| Formula | Space group | Case | Theory | Remark | Result |
|---|---|---|---|---|---|
| the aqueous cleavage of the Ge-H bond of GeH(SiH3)F-H (a cluster model of SiGe) by water | - | 3 further explicit waters, in pure water, associative path | LC-ωPBE-D3(BJ)/SMD//B3LYP-D4 | this method missed its lab check | Gibbs energy of the reactant complex relative to the separated reactants (25 °C) 19.0 kJ/mol; Gibbs energy of the intermediate relative to the separated reactants (adduct, 25 °C) 18.8 kJ/mol; Gibbs energy of the second transition state relative to the separated reactants (Ge-H breaks and 4 H transfers, 25 °C) 136.9 kJ/mol; Gibbs energy of the product complex relative to the separated reactants (25 °C) 5.6 kJ/mol |
| Si(111) covered by 1 ML H (one per top Si atom) | - | etch step (*Si)2Si(OH)2 + H2O(g) + NH3(g) → (*Si)Si(OH)3 + *SiH + NH3(g) (H2O breaking the Si-Si back bond, with NH3 as the proton's relay; once the site has reacted with 1 H2O), 1.15 nm² supercell | RPBE//r2SCAN+rVV10 | not checked against measurements | co-adsorption energy of both molecules before reaction (negative if bound) -0.43 eV; reaction energy (from the separated reactants to the separated products) -0.26 eV; reaction energy (from the separated reactants to the adsorbed products, before desorption) -0.53 eV; desorption energy of the gaseous product 0.27 eV |
| CH4 adsorbed on Ir(211) | - | - | rev-vdW-DF2 | - | zero-point energy change on adsorption 0.01 eV; net Bader charge on the adsorbate 0.07 e; work function change on adsorption (one adsorbate per 1.09 nm²) -0.51 eV; highest harmonic wavenumber of the adsorbate 3076 cm-1 |
| surface reaction SiH3SiH2_ads → SiH3_ads + SiH2_ads over Ru(0001) | - | - | optB88-vdW//rev-vdW-DF2 | not checked against measurements; an adsorbate has partly split | reaction energy (each species adsorbed separately) -0.18 eV |
| beta-Si3N4 | - | Mg dopant on a Si site, charge 0, spin 1, about Cs symmetry, nucleus: Mg with 4 N at 1.91 to 2.02 Å, part of the defect, 1.98 Å from the atom with the most spin | r2SCAN on HSE06 geometries | the isotropic part lacks core polarization | isotropic ²⁵Mg hyperfine coupling a 2.68 MHz; axial ²⁵Mg hyperfine coupling b (A∥ = a + 2b) -0.04 MHz |
| AlCl3 adsorbed on hydroxylated bixbyite In2O3(111), with 3.4 bridging OH per nm² | - | coverage 0.56 per nm², intact | RPA+rSE@PBEsol//r2SCAN+rVV10 | not checked against measurements; counts from the monomer, though the vapour can be largely dimers; at best metastable, as a reacted form is lower in r2SCAN+rVV10 | adsorption energy (negative if bound) -3.06 eV |
| the reaction CH2NH* → CH2N* + H* on Al/Co-terminated CoAl(110) | - | - | RPBE//rev-vdW-DF2 | not checked against measurements | reaction energy (each species adsorbed separately) -0.57 eV |
| SiOCH model surface of methylated a-SiO2 (2.8 Si-CH3/nm², 1.4 OH/nm²) | - | bis(ethylcyclopentadienyl)ruthenium adsorbed on a full inhibitor layer of butyl(dimethylamino)dimethylsilane (bound by SiMe2(nBu)(NMe2) + H* → SiC6H15* + C2H7N; 0.7 per nm²), in-plane cell area 1.45 nm², pressure of the gas 10 Pa | transition-state theory on optB88-vdW//r2SCAN+rVV10 | not checked against measurements; one patch of a glass that a learned potential made; the slab may have a lower form; with estimated vibrations | log10 of the equilibrium fractional coverage by the intact molecule, ignoring reactions (250 °C) -6.5 |
| TiO2 (anatase, 8 f.u.) with Ti partially replaced by 1 In and 1 Sb | - | minimum-energy configuration among those examined, symmetry P1, at zero applied stress | r2SCAN+rVV10 | not checked against measurements | shortest lattice constant 3.813 Å; middle lattice constant 3.826 Å; longest lattice constant 9.832 Å; volume per formula unit 35.86 Å³; largest displacement from an ideal site 0.20 Å |
| Al3Ni | Pnma | r2SCAN structure, axes c < a < b | HSE06 | - | mean Fermi velocity 8.69 ×10⁵ m/s |
| the reaction ZnCl* + H* → Zn* + HCl* on Cu(111) | - | - | RPBE//rev-vdW-DF2 | - | activation barrier from the separately adsorbed reactants 1.74 eV |
| adlayer of tmeda on Ni-terminated δ-Ni2Si(100) (axes b < a < c) | - | 1.05 nm² cell, tmeda: tetramethylethylenediamine | rev-vdW-DF2 | not checked against measurements | mean adsorption energy per adsorbate (negative if bound) (1.0 per nm²) -2.47 eV; mean adsorption energy per adsorbate (negative if bound) (1.9 per nm²) -1.76 eV; mean adsorption energy per adsorbate (negative if bound) (2.9 per nm²) -1.17 eV |